Computed values

Ge(100)-(2×1) with one Cl on each dimer atom and adsorbed NO, molecularly adsorbed at 0.78 per nm² by r2SCAN+rVV10 (remark: at best metastable, as a reacted form is lower in r2SCAN+rVV10) -> shortest nonbonded N···Ge distance between adsorbate N and surface Ge 2.93 Å, largest change in N-O bond length on adsorption -0.002 Å